Simulation summary

SnGeO2 (P4/nmm, no. 129), H_i^0, 32-atom cell, from the pure elements; DFT-LDA (remark: doubtful: it includes the strain energy of another functional's geometry); E_f 0.96 eV
Hf2ZrTiO8 (C2/m, no. 12), Zr_Hf^0, 36-atom cell, from the pure elements; r²SCAN (remark: doubtful: it includes the strain energy of another functional's geometry); E_f 0.50 eV
La5PdCu2 (Fmmm, no. 69), Cu_Pd^0, 32-atom cell, from the pure elements; HSE (remark: doubtful: it includes the strain energy of another functional's geometry); E_f 1.59 eV
CaPdAs2 (P21/m), neutral Ca vacancy, 32-atom cell, from the pure elements; r2SCAN+SOC (remark: doubtful: it includes the strain energy of another functional's geometry); E_f 3.61 eV
Ru2BiO6 (P-31m), neutral O vacancy, 27-atom cell, from the pure elements; DFT-LDA (remark: doubtful: it includes the strain energy of another functional's geometry); E_f 3.72 eV
Al3PO7 (R3m, no. 160), V_O^0 (4-fold site), 33-atom cell, from the pure elements; MS-B86bl; E_f 5.08 eV
SnZrO3 (R-3), neutral O vacancy, 40-atom cell, from the pure elements; r2SCAN+rVV10; E_f 5.89 eV
TiMo3Se2Te6 (P3m1, no. 156), V_Se^0 (next to 3 Mo), 36-atom cell, from the pure elements; r2SCAN+rVV10; E_f 3.36 eV
Ca3Ru4Ge4 (I-43m, no. 217), V_Ru^0, 44-atom cell, from the pure elements; r²SCAN; E_f 1.04 eV
Zr10Ga6N (P-31m), neutral N-on-Ga antisite, 34-atom cell, from the pure elements; GGA-PBEsol; E_f -0.22 eV
IrAlO4 (I41md), neutral Ir vacancy, 48-atom cell, from the pure elements; r²SCAN; E_f 8.64 eV
BaAg2TiF8 (P2/m, no. 10), V_F^0 (1-fold site), 36-atom cell, from the pure elements; GGA-PBEsol; E_f 4.34 eV